compound	system	functional	remark	result
Ga on Al's site near the interface of Al2O3 on Al0.25Ga0.75N(0001)	4.8 Å into the amorphous Al2O3 from interface 1, the Ga face, (0001), of Al0.25Ga0.75N against Al2O3, at a site bonded to 4 O	HSE06	one site in one model; this method missed its lab check	a_iso (69Ga, atom with the most spin, q = -1) 5155.1 MHz
H-decorated V_O near the interface between amorphous Al2O3 and the (-201) face of β-Ga2O3	β-Ga2O3, 6.0 Å from interface 1	HSE06	one site in one model; the passivant doesn't stay bonded at the defect; this method missed its lab check	a_iso (69Ga, atom with the most spin, q = +2) 1376.0 MHz